{"compound": "clean W(110)", "system": "reaction SiH3(NiPr2) → SiH3* + NiPr2* (dissociative adsorption), slab model with a 1.13 nm² lateral cell", "method": "r2SCAN+rVV10", "transition-state interatomic distance of the Si–N bond broken in the reaction [angstrom]": 2.54, "lower bound on the size of the imaginary frequency along the reaction coordinate at the TS [1/cm]": 134}